Computed values

r²SCAN+rVV10 gives As2 Ca1 Sr2 (P-3m1) a V/N of 30.6 Å3/atom.
r²SCAN+rVV10 predicts that Na2SnGeSe4 (Pmn21) has a V/N of 28.2 Å3/atom.